DFT results

Rb2Pt3Se4 (space group Fmmm) / optB88-vdW / hole mass (harmonic mean over directions): 0.580 m_e
Mo2CoNi (space group I4/mmm) / RPA@PBEsol (remark: doubtful: it includes the strain energy of another functional's geometry) / formation energy: 0.08 eV/atom
CuAgCd10 (space group P4/mmm), (1+1) SL / DFT (PBEsol) / volume: 19.3 Å³/atom
InGaAs2 (space group P3m1), 1 + 1 superlattice / DFT (LDA) / elastic Debye temperature: 277.4 K
Ge2AsP (space group Amm2), (1+1) SL / SOGGA / calculated band gap: 0.00 eV
Hf3Al (space group Pmmn) / DFT (PBEsol) / volume: 19.9 Å³/atom
Mn2Ga2Se5, 2D form, bilayer, parallel stacking, Se over Ga / hybrid DFT (HSE06) (remark: doubtful) / electron affinity: 4.05 eV
NiPtZn6 (space group P4/nmm), (2+2) SL / DFT (r2SCAN) / reflectance at 589 nm: 55.09 % / refractive index at 589 nm: 3.355 / extinction coefficient at 589 nm: 3.304 / refractive index at 193 nm: 1.015 / extinction coefficient at 193 nm: 1.951
ScInTe2 (space group P-3m1), 1 + 1 superlattice / SCAN / density of states within about 0.4 eV of the Fermi level: 0.140 states/eV per atom
GaVO4 (space group I-4) / DFT (PBEsol) (remark: doubtful) / hole mass (harmonic mean over directions): 4.447 m_e
MnPdAl2 (space group P4/mmm) / BEEF-vdW / formation energy: -0.56 eV/atom
Pd2Te (space group P63/mmc) / PBEsol+DMFT / largest lasting moment of a d shell in the paramagnet: 0.027 μB / largest instantaneous moment of a d shell: 0.709 μB / mass enhancement of the quasiparticles: 1.042
Cs2SnGeCl2Br4 (space group Cm), (1+1) SL / DFT (PBEsol) / mean electron effective mass: 0.12 m_e
CdZn5S6 (space group R3) / Stillinger-Weber (force field) / volume: 20.6 Å³/atom
K2TaNbO6 (space group R3m), (2+2) SL / hybrid DFT (HSE06) / density: 5.807 g/cm³ / mean distance to the nearest neighbour: 2.076 Å / lattice constant a: 5.653 Å / lattice constant c: 27.77 Å / mean distance from Nb to its 6 nearest neighbours: 2.004 Å / mean distance from Ta to its 6 nearest neighbours: 2.005 Å
Y2SeSF2 (space group P2/c), (2+2) SL / PET-MAD-S 1.6 (machine-learned potential) / bulk modulus: 69 GPa